1. CSi (P42/mnm), -1.6% (001) biaxial strain: EDIP (force field) strain-induced change in total energy 6.382 meV/atom, mean in-plane stress (negative in compression) -5.512 GPa
2. Al3InN6Sc2 (P-3m1), +1.6% biaxial strain in (0001), no Poisson relaxation: PBEsol strain-induced change in total energy 8.663 meV/atom, mean in-plane stress (negative in compression) 8.662 GPa